A neutral P interstitial in CaCuP (P63/mmc) (24-atom cell, from the pure elements) was studied in DFT (LDA) (remark: doubtful: it includes the strain energy of another functional's geometry), where its energy of formation equals 1.42 eV.

Within DFT-PBEsol, a neutral Si-on-Sn antisite (6-fold site) in Sn3Ge2SiN8 (C2/m) (28-atom cell, from the pure elements) (remark: doubtful) is found to have an energy of formation of -2.80 eV.

Within PW91, a neutral V$_{Si}$ center (next to 4 Ge) in SnSi$_{2}$CGe$_{2}$ (P3m1, #156) (24 atoms per supercell, pure elements as reference) (remark: doubtful: it includes the strain energy of another functional's geometry) is found to have an energy of formation of 1.60 eV.

A neutral Li$_{i}$ center in 3R graphite (carbon) (referenced to the elemental phases, 32 atoms per supercell, biaxial ε$_{∥}$ = -0.75% in (0001)) was studied in vdW-DF-cx (remark: doubtful: it includes the strain energy of another functional's geometry), where its energy of formation equals 0.05 eV.

A neutral Bi vacancy (next to 3 Se and 3 Te) in Bi2Te2Se (R3m) (35-atom cell, from the pure elements) was studied in PET-OMat-S (machine-learned potential) (remark: doubtful: it includes the strain energy of another functional's geometry), where its energy of formation equals 1.63 eV.

A neutral Ta vacancy in TaNb2N3 (P-6m2) (24-atom cell, from the pure elements) was studied in MACE-MPA-0 (machine-learned potential), where its energy of formation equals 2.44 eV.

Within MACE-MPA-0 (machine-learned potential), a neutral O interstitial in Si (I41/amd) (under +1% of biaxial strain in the (001) plane, 32-atom cell, from the pure elements) is found to have an energy of formation of -2.45 eV.

Within DFT-PBEsol, a neutral V$_{Sn}$ center (4-fold site) in Sn$_{2}$Si$_{4}$C$_{3}$Ge$_{3}$ (P3m1, #156) (36 atoms per supercell, pure elements as reference) is found to have an energy of formation of 4.40 eV.

Within TPSS, a neutral V$_{Ta}$ center in Ta$_{4}$GeC$_{3}$ (P$\bar{4}$3m, #215) (64 atoms per supercell, pure elements as reference) (remark: doubtful: it includes the strain energy of another functional's geometry) is found to have an energy of formation of 3.49 eV.

Within DFT-r2SCAN, a neutral V$_{Ge}$ center (next to 4 Ge) in ordered Ge$_{0.75}$Si$_{0.25}$ (P$\bar{4}$m2, #115) (32-atom host supercell, Ge-rich regime) (remark: doubtful: it includes the strain energy of another functional's geometry) is found to have an energy of formation of 3.15 eV.

Within DFT-PBEsol, a neutral V$_{Al}$ center (11-fold site) in Pt$_{2}$Al$_{3}$ (P$\bar{3}$m1, #164) (Al-rich chemical potentials, 30 atoms per supercell, biaxial ε$_{∥}$ = -0.8% in (0001)) is found to have an energy of formation of 2.81 eV.

A neutral V$_{Mo}$ center in ordered W$_{0.5}$Mo$_{0.5}$N (Pmc2$_{1}$, #26) (32 atoms per supercell, pure elements as reference) was studied in r2SCAN+SOC (remark: doubtful: it includes the strain energy of another functional's geometry), where its energy of formation equals 0.38 eV.